Calculated properties

[HSE06] Cs2AgPdO4 (Amm2): computed least direct gap = 1.62 eV
[r²SCAN+rVV10] Fr6SnBr8 (R-3, rhombohedral): computed least direct gap = 3.73 eV, computed band gap with spin-orbit coupling = 3.62 eV, computed least direct gap with spin-orbit coupling = 3.63 eV
[HSE06] Ba3CaTiWO9 (P63mc, hexagonal): computed least direct gap = 4.42 eV, computed band gap with spin-orbit coupling = 4.35 eV, computed least direct gap with spin-orbit coupling = 4.35 eV
[HSE06] PbIn2Br2Cl2 (C2/m, monoclinic): computed least direct gap = 2.41 eV, computed band gap with spin-orbit coupling = 2.06 eV, computed least direct gap with spin-orbit coupling = 2.18 eV
[r2SCAN] Ag3PtRh3O8 (C2/m): computed least direct gap = 0.98 eV, computed band gap with spin-orbit coupling = 0.85 eV
[HSE06] LiGaVO4 (C2/m, monoclinic): computed least direct gap = 2.65 eV
[r²SCAN+rVV10] Sr5In2As6 (Pbam, orthorhombic): computed least direct gap = 0.42 eV
[r²SCAN+rVV10] C3H6N10O2 (Pc, monoclinic): computed least direct gap = 2.53 eV